DFT results

- cubic NiAl (#221), solute Os atoms, rich limits from the elemental reference phases or the onset of spontaneous vacancy formation, neglecting secondary compound phases: optB86b-vdW on r2SCAN geometries (remark: the same calculation in r2SCAN missed its lab check; this route is in doubt) equilibrium activation energy Q for diffusion via Al vacancies in the Ni-rich limit, measured from its lowest-energy site 3.03 eV, Al-rich equilibrium activation enthalpy of diffusion via V_Al, with its most stable site as the zero of energy 6.22 eV
- α-cristobalite SiO2(101) surface with 4.9 single silanol groups per nm², band of the Si-O stretch of OH bonded to Si (mixed with the bend of OH bonded to Si; motion of the slab's own bonds; one mode per cell) at the reacting site after the step O-HfCl3* + H → O-HfCl2* + HCl (earlier: HfCl4 binds at O-H and loses Cl as HCl), 1.6 nm² supercell: rev-vdW-DF2 (remark: the product may have lower forms) mean bond length ⟨r⟩ of the stretching bonds 1.653 angstrom